Crystal  System  Method  Remark  NQCC C_Q for ¹⁷O [MHz]  Quadrupolar asymmetry
amorphous InGaZnO₄ cooled from the melt at 3 K/ps  O atom (bonded to 1 In, 1 Ga and 1 Zn; 3.64 Å from the defect) at an O vacancy (charge +2; the missing O was bonded to 2 In, 1 Ga and 1 Zn; nearest metals In at 2.4 Å, In at 2.5 Å, Zn at 2.5 Å, Ga at 2.9 Å and Ga at 3.4 Å)  r2SCAN  such values missed their lab check; a learned potential made the glass  4.48  0.48